Crystal & Symmetry & Theory & Unit-cell parameter a [angstrom] & c-axis lattice parameter [angstrom] & ρ$_{calc}$ [g/cm3] & Mean NN distance [angstrom] & Average distance d$_{avg}$ from Zr to the 6 nearest atoms [angstrom] \\
\hline
KZrTe$_2$ & R3m, rhombohedral & r²SCAN & 4.156 & 25.41 & 5.055 & 3.077 & 2.957 \\